Simulation summary

| Crystal | Space group | Method | ρ [g/cm^3] | Cohesive energy of the solid [eV atom⁻¹] |
|---|---|---|---|---|
| Pb₆Cu₂Sn₂Se₉ | #12 | r²SCAN | 7.50 | 3.35 |